Hf2ZrC3 in I4/mmm by rSCAN -> volume 12.6 Å³/atom
Au in Im-3m by DFT-PBEsol -> density of states within about 0.4 eV of the Fermi level 0.278 states/eV per atom, elastic constant C11 166.5 GPa, elastic constant C12 176.6 GPa, elastic constant C44 71.42 GPa, highest zone-centre vibration of the computed cell 138.4 cm⁻¹
Sc2InYN4 in Cmmm by PET-OMat-S (machine-learned potential) -> shear modulus (Hill average) 107.9 GPa, Young's modulus (Hill average) 266.4 GPa, Poisson's ratio (Hill average) 0.235, longitudinal speed of sound in a polycrystal 7.393 km/s, transverse speed of sound in a polycrystal 4.351 km/s, elastic Debye temperature 614.7 K
zinc-blende GaAs in F-43m, at 2 GPa by DFT-PBEsol -> bulk modulus 79 GPa [experiment: GaAs (zincblende, F-43m) at ambient pressure: bulk modulus = 75.4 GPa]